{"formula": "rhombohedral Ti₅Sc₃C₈", "sg": "R3̄m, no. 166", "case": "same cell size and shape as Sc₃Ti₅N₈", "xc": "r2SCAN meta-GGA", "⟨d_NN⟩ [Å]": 2.139, "average distance from the C site to its 6 nearest neighbors [Å]": 2.166}